Calculated properties

HLE17 gives SrVO3 (P21/m) a magnetic moment of 0.20 μB/atom.